First-principles data

With r2SCAN+rVV10, we obtain for the MgF₂(100) (P4₂/mnm)/BaSnO₃(100) (Pm-3m) interface, lattice match 2 a work of separation of 0.820 J/m², a shortest nearest-neighbor distance across the interface of 2.09 Å and an interfacial dipole of 1.54 eV.
With r2SCAN+rVV10, we obtain for Pnma PtSi(011) on P42/mnm GeO2(100) (remark: this method failed a lab check: work of separation) a work of separation of 1.22 J/m².
With r2SCAN+rVV10, we obtain for the AgScO₂(01-12) (R-3m)/CsH(100) (Fm-3m) interface a work of separation of 0.610 J/m², a shortest nearest-neighbor distance across the interface of 2.11 Å and an interfacial dipole of 2.01 eV.
Calculations on Pm-3m LaAlO3(110) on F-43m CdS(110) with r2SCAN+rVV10 yield a work of separation of 0.594 J/m², a shortest nearest-neighbor distance across the interface of 2.21 Å and an interfacial dipole of -0.144 eV.
Calculations on the TeO₂(110) (P4₁2₁2)/Bi₂Te₃(0001) (R-3m) interface with r2SCAN+rVV10 yield a work of separation of 0.180 J/m², a shortest nearest-neighbor distance across the interface of 3.36 Å and an interfacial dipole of 0.121 eV.
With r2SCAN+rVV10, we obtain for the SrCaSn(001) (Pnma)/CdSe(0001)B (P6₃mc) interface, lattice match 2 a work of separation of 1.33 J/m², a shortest nearest-neighbor distance across the interface of 2.88 Å and an interfacial dipole of -1.23 eV.
With r2SCAN+rVV10, we obtain for the SrCaGe(101) (Pnma)/Cu₂ZnSiS₄(110) (Pmn2₁) interface a work of separation of 1.12 J/m², a shortest nearest-neighbor distance across the interface of 2.30 Å and an interfacial dipole of -1.11 eV.
With r2SCAN+rVV10, we obtain for the ZnTe(110) (F-43m)/CdSnAs₂(110) (I-42d) interface a work of separation of 1.07 J/m², a shortest nearest-neighbor distance across the interface of 2.39 Å and an interfacial dipole of 0.0326 eV.
Calculations on the AuSn(10-10) (P6₃/mmc)/YGa₂(10-11) (P6/mmm) interface with r2SCAN+rVV10 yield a work of separation of 1.75 J/m², a shortest nearest-neighbor distance across the interface of 2.49 Å and a Φ(film) − Φ(substrate) of 0.205 eV.
With r2SCAN+rVV10, we obtain for the LiF(001)–Au(111) interface (remark: this method failed a lab check: a work of adhesion's change between two substrates) a work of separation of 0.400 J/m², a work of adhesion (lesser of the work of separation and twice the metal surface energy) of 0.401 J/m² and a contact angle of 132 degrees.
Calculations on V(110) on ZrO2(210) (polar orthorhombic hafnia structure) with r2SCAN+rVV10 (remark: this method failed a lab check: a work of adhesion's change between two substrates) yield a work of separation of 2.17 J/m², a work of adhesion (lesser of the work of separation and twice the metal surface energy) of 2.17 J/m² and a contact angle of 105 degrees.
With r2SCAN+rVV10, we obtain for Im-3m Na(110) on R-3c Ti2O3(11-20), fit 4 a work of separation of 0.838 J/m², a shortest nearest-neighbor distance across the interface of 2.26 Å and a Φ(film) − Φ(substrate) of -0.841 eV.
With r2SCAN+rVV10, we obtain for the ScAs(100) (Fm-3m)/RuS₂(100) (Pa-3) interface (remark: this method failed a lab check: work of separation) a work of separation of 1.78 J/m².
With r2SCAN+rVV10, we obtain for the B₆O(0001) (R-3m)/InSb(111)A (F-43m) interface a work of separation of 2.51 J/m², a shortest nearest-neighbor distance across the interface of 2.31 Å and an interfacial dipole of 0.295 eV.
With r2SCAN+rVV10, we obtain for P4/mmm CoPt(101) on P63/mmc Ti2AlN(0001) a work of separation of 5.52 J/m², a shortest nearest-neighbor distance across the interface of 2.44 Å and a Φ(film) − Φ(substrate) of 0.394 eV.
With r2SCAN+rVV10, we obtain for the Pd(100) (Fm-3m)/ZnS(100) (F-43m) interface, lattice match 2 (remark: this method failed a lab check: work of separation) a work of separation of 2.38 J/m².
Calculations on the Cu(100) (Fm-3m)/HfO₂(001) (P4₂/nmc) interface with r2SCAN+rVV10 (remark: this method failed a lab check: work of separation) yield a work of separation of 1.08 J/m².
Calculations on the MoO₃(100) (Pnma)/Ta₂O₅(110) (C2/c) interface with r2SCAN+rVV10 yield a work of separation of 0.389 J/m², a shortest nearest-neighbor distance across the interface of 2.21 Å and an interfacial dipole of -0.260 eV.
Calculations on the TiO2-terminated BaTiO₃(001)–Fe(110) interface with r2SCAN+rVV10 (remark: this method failed a lab check: a work of adhesion's change between two substrates) yield a work of separation of 2.14 J/m², a work of adhesion (lesser of the work of separation and twice the metal surface energy) of 2.14 J/m² and a contact angle of 104 degrees.
Calculations on P21/m TaSe3(10-1) on Fm-3m Pt(111) with r2SCAN+rVV10 yield a work of separation of 1.06 J/m², a shortest nearest-neighbor distance across the interface of 2.34 Å and a Φ(film) − Φ(substrate) of -0.632 eV.
Calculations on the Sr₂NBr(0001) (R-3m)/WSe₂(0001) (P6₃/mmc) interface with r2SCAN+rVV10 yield a work of separation of 0.175 J/m², a shortest nearest-neighbor distance across the interface of 3.61 Å and an interfacial dipole of -0.0659 eV.
Calculations on the Sc₂O₃(110) (Ia-3)/Na₂Se(110) (Fm-3m) interface with r2SCAN+rVV10 yield a work of separation of 1.02 J/m², a shortest nearest-neighbor distance across the interface of 2.30 Å and an interfacial dipole of -0.506 eV.
Calculations on the Al(100) (Fm-3m)/NaMgAs(001) (P4/nmm) interface with r2SCAN+rVV10 (remark: this method failed a lab check: work of separation) yield a work of separation of 0.518 J/m².
With r2SCAN+rVV10, we obtain for Pnma PrScO3(100) on P-4m2 Si3Ge(112) [diamond structure (110)] a work of separation of 1.92 J/m², a shortest nearest-neighbor distance across the interface of 1.73 Å and an interfacial dipole of -1.76 eV.
With r2SCAN+rVV10, we obtain for the LaRu₂(100) (Fd-3m)/LaS(100) (Fm-3m) interface a work of separation of 1.91 J/m², a shortest nearest-neighbor distance across the interface of 2.30 Å and a Φ(film) − Φ(substrate) of 1.74 eV.
Calculations on the CrI₃(0001) (R-3)/BeO(10-10) (P6₃mc) interface with r2SCAN+rVV10 yield a work of separation of 0.283 J/m², a shortest nearest-neighbor distance across the interface of 3.25 Å and an interfacial dipole of -0.0547 eV.
With r2SCAN+rVV10, we obtain for P-3m1 Co2AlSi2(0001) on P63/mmc Ru(10-10), fit 3 a work of separation of 4.46 J/m², a shortest nearest-neighbor distance across the interface of 2.20 Å and a Φ(film) − Φ(substrate) of 0.247 eV.
Calculations on the NdHg(110) (Pm-3m)/Au(111) (Fm-3m) interface with r2SCAN+rVV10 yield a work of separation of 2.51 J/m², a shortest nearest-neighbor distance across the interface of 2.83 Å and a Φ(film) − Φ(substrate) of -1.80 eV.
With r2SCAN+rVV10, we obtain for the AlF₃(11−20)–Cu(111) interface (remark: this method failed a lab check: a work of adhesion's change between two substrates) a work of separation of 0.300 J/m², a work of adhesion (lesser of the work of separation and twice the metal surface energy) of 0.302 J/m² and a contact angle of 147 degrees.
With r2SCAN+rVV10, we obtain for Imma MgB7(010) on Pm-3m BaSnO3(110) a work of separation of 3.15 J/m², a shortest nearest-neighbor distance across the interface of 1.43 Å and an interfacial dipole of -0.939 eV.
With r2SCAN+rVV10, we obtain for the LaN(100) (Fm-3m)/BiAlO₃(11-20) (R3c) interface a work of separation of 1.57 J/m², a shortest nearest-neighbor distance across the interface of 2.18 Å and an interfacial dipole of -1.03 eV.
With r2SCAN+rVV10, we obtain for P-3m1 SnS2(0001) on R-3m Sb2Te3(0001) a work of separation of 0.231 J/m², a shortest nearest-neighbor distance across the interface of 3.58 Å and an interfacial dipole of 0.469 eV.